DFT results

AgAs$_{2}$CuMn$_{2}$ [Pm], uniaxial [100] strain of -1.5%
functional: PBE
maximum first-shell bond length around arsenic: 2.860 angstrom
strain averaged over the two transverse directions: 0.451 %

AlAsGaP [Pmc2$_{1}$], external pressure of 0.5 GPa
functional: PBEsol
maximum first-shell bond length around arsenic: 2.448 angstrom
dilatation ΔV/V: -0.625 %

PtCuAsS2 [Cmc21], +1.2% uniaxial strain along [010]
functional: r²SCAN
maximum first-shell bond length around arsenic: 2.461 angstrom
strain averaged over the two transverse directions: -0.377 %

Ga4As3Sb [Cm], +1.5% biaxial strain in the (001) plane
functional: PBEsol
maximum first-shell bond length around arsenic: 2.504 angstrom
ε$_{zz}$ (z normal to the (001) plane): -1.177 %

Al7PAs6 [Imm2], -0.5% biaxial strain in the (001) plane
functional: PBE
maximum first-shell bond length around arsenic: 2.482 angstrom
ε$_{zz}$ (z normal to the (001) plane): 0.473 %

AlAs$_{2}$CuP$_{2}$ [C2], under biaxial strain of -0.5% in the (001) plane
functional: PBEsol
maximum first-shell bond length around arsenic: 2.540 angstrom
ε$_{zz}$ (z normal to the (001) plane): 0.238 %

As$_{2}$In$_{4}$PSb [Amm2]
functional: PBEsol
maximum first-shell bond length around arsenic: 2.691 angstrom

As$_{4}$S$_{4}$SeTe [Imm2], uniaxial [100] strain of +1.5%
functional: r2SCAN+D3(BJ)
maximum first-shell bond length around arsenic: 2.499 angstrom
strain averaged over the two transverse directions: 0.040 %

Ga4As3Bi [Pmm2], at 8 GPa
functional: PBEsol
maximum first-shell bond length around arsenic: 2.402 angstrom
dilatation ΔV/V: -9.912 %

ordered AlP$_{0.25}$As$_{0.75}$ [Pmm2], under biaxial strain of +2% in the (001) plane
functional: PBEsol
maximum first-shell bond length around arsenic: 2.483 angstrom
ε$_{zz}$ (z normal to the (001) plane): -2.095 %